When a Zr_Hf-Ti_Hf pair in ferroelectric orthorhombic hafnium dioxide (charge -1, spin 1/2, about C1 symmetry, nucleus: Hf with 7 O at 2.05 to 2.26 Å, 3.54 Å from the atom with the most spin) is calculated with PBEsol on HSE06 geometries (remark: hardly checked against measurements for such a metal; the electron may be partly the host's own; the isotropic part lacks core polarization), the ¹⁷⁷Hf isotropic hyperfine parameter a_iso is 5.70 MHz and the ¹⁷⁷Hf dipolar HFC A_dip (A∥ = A_iso + 2A_dip) is 0.20 MHz.

We ran DFT (PBEsol) on the band of the O-H stretch of hydrogen-bonded OH bonded to Si (the 3rd highest in wavenumber of 3 such; one mode per cell) at the reacting site after the step O-H* + SiMe3(NEt2) → O-SiMe2(NEt2)* + CH4 on amorphous SiO2 surface model (OH coverage = 4.1 nm⁻²) (cell area 1.5 nm²) (remark: not checked against measurements; one small patch, and a learned potential made the glass; the product may have lower forms; rough, from few k-points) and found that its IR band intensity per simulation cell (sum over both field directions parallel to the surface) is 3900 km/mol.